Within DFT (PBEsol), CoGaB2O6 (R-3, No. 148) (AFM, alternating (10-10) planes) is found to have a calculated Eg of 1.26 eV.
RbKNaAs (rubidium potassium sodium arsenide) (P63mc, No. 186) (in the RbKNaSb lattice) was studied in r2SCAN meta-GGA, where its median optical transition energy equals 2.310 eV.
A sheet of As4S3Te3 (-1.5% biaxial strain in its plane) was studied in DFT (PBEsol) (remark: doubtful), where its valence band maximum below the vacuum level equals 5.77 eV.
Within r2SCAN meta-GGA, Sc4PdPtAl2 intermetallic (Pmm2, No. 25) is found to have an E_form of -0.78 eV per atom.